First-principles data

We ran rev-vdW-DF2 on Ta₃I₇ (Cmce) and found that its reaction energy for release of solid iodine is 0.65 eV per I atom.

When RbSnI3 (Pnma) (species: I, start: crystal) is calculated with r2SCAN, the reaction energy for release of solid iodine is 0.82 eV per I atom and the first-step mass loss due to I release is 32.5 %.